Ni(CH2CHCH2)(CH2CCH2) adsorbed on Si-terminated NiSi2(111)
functional: optB88-vdW//rev-vdW-DF2
remark: the same calculation in rev-vdW-DF2 missed its lab check
reaction energy of formation from solid nickel, gaseous CH4 and gaseous H2: 4.81 eV

CH2C adsorbed on Ir(111) precovered with 3.9 O per nm², 1.03 nm² cell
functional: optB88-vdW//rev-vdW-DF2
remark: the same calculation in rev-vdW-DF2 missed its lab check on clean surfaces
ΔE_f [CH4(g)/H2(g) reference]: 1.69 eV
ΔΔE_ads vs. clean surface (positive = weaker binding): 0.26 eV

ring-C6 adsorbed on Ni-terminated δ-Ni2Si(100) (axes b < a < c), ring-C6: a ring of bare carbon atoms
functional: optB88-vdW//rev-vdW-DF2
remark: the same calculation in rev-vdW-DF2 missed its lab check
ΔE_f [CH4(g)/H2(g) reference]: 12.94 eV

SiH3 on Si-terminated CoSi2(111) with 16.1 preadsorbed Si atoms per nm², 1.12 nm² cell
functional: rev-vdW-DF2
remark: this method missed its lab check on clean surfaces
ΔE_f [SiH4(g)/H2(g) reference]: -0.71 eV
ΔΔE_ads vs. clean surface (positive = weaker binding): 0.17 eV

carbon adatom on the (0001) surface of ruthenium
functional: r²SCAN+rVV10//rev-vdW-DF2
remark: the same calculation in rev-vdW-DF2 missed its lab check
ΔE_f [CH4(g)/H2(g) reference]: 1.13 eV

C2(ads) on O-precovered Rh(111) with an O areal density of 7.9 × 10^14 cm⁻², 1.01 nm² cell
functional: rev-vdW-DF2
remark: this method missed its lab check on clean surfaces; the layer rearranges into a higher form than its reference, and a lower one may exist; the search may have missed a lower arrangement of the layer
ΔE_f [CH4(g)/H2(g) reference]: 5.37 eV
ΔΔE_ads vs. clean surface (positive = weaker binding): 1.85 eV

(H2)_i in a-InZnO (In:Zn = 1:3), mean over sites beside voids, Fermi level at the conduction band minimum, against H2 gas
functional: HISS
remark: a learned potential made the glass; not checked against measurements
formation energy of intact H2 in charge state 0: 0.37 eV

Cl_O defect in a-Ga-Zn-O (Ga/Zn = 5/1), at an O site originally bonded to Ga at 1.83 Å, Ga at 1.84 Å, Ga at 1.92 Å, Fermi level at the conduction band minimum, against ½Cl2 and ½O2
functional: DD-PBE0
remark: a learned potential made the glass; not checked against measurements; one site in one model; the ion has left its site, so it's more like an interstitial near a neutral vacancy
formation energy of the defect in the -1 charge state: 3.79 eV